{"formula": "TiSnPtS6", "sg": "#146", "case": "nanosheet, thickness of 2 layers", "xc": "r²SCAN+rVV10", "remark": "doubtful: the cells may differ in a second way, such as a distortion that only some of them made, so their differences needn't come from the stated change", "E_vac − E_CBM [eV]": 5.7}
{"formula": "(101) Zr4TiZn surface", "sg": "#123", "case": "thickness t = 9.0 Å", "xc": "r2SCAN meta-GGA", "WF [eV]": 3.3}
{"formula": "V3Mo3Sb2", "sg": "#155", "xc": "DFT (PBEsol)", "volume [Å^3/atom]": 15}
{"formula": "(110) Fe4Pt3Ni surface", "sg": "#123", "case": "thickness t = 5.6 Å", "xc": "r2SCAN meta-GGA", "E_surf [J/m^2]": 2.3}
{"formula": "YCuO2", "sg": "#12", "experiment": "YCuO2 (phase not stated): optical gap = 3.5 eV", "xc": "HSE06 hybrid DFT", "computed energy gap [eV]": 4.0}
{"formula": "Ba4Bi2S", "sg": "C2/m", "case": "neutral S interstitial, 28-atom cell", "xc": "evGW0@r²SCAN", "computed widest DOS gap near the Fermi level E_F [eV]": 0.773, "computed HOMO-LUMO gap [eV]": 0.773}
{"formula": "Sr3CoPtO6", "sg": "#167", "xc": "HSE06 hybrid DFT", "computed HOMO-LUMO gap [eV]": 3.740, "largest local magnetic moment (spin contribution) [Bohr magnetons]": 2.696}
{"formula": "Cr2Co3Ni3", "sg": "#69", "xc": "r2SCAN meta-GGA", "remark": "doubtful", "highest phonon frequency at q = 0 for the cell used in the calculation [1/cm]": 317.8, "Hill-averaged Poisson ratio": 0.254, "longitudinal sound speed in the polycrystalline material [km s⁻¹]": 5.766, "aggregate shear-wave velocity V_S [km s⁻¹]": 3.313, "Θ_D (elastic) [K]": 494.8}